Task: estimate the DFT (r2SCAN) result for C at a vacancy of Au near Au on Al's site in AuAl (P2_1/m) (replacing one 2e Al atom whose nearest neighbor is Au at 2.61 Å, cell with β = 92°) (remark: may depend on the cell's size).
Answer: C offset from the closest perfect-lattice Au site 1.58 Å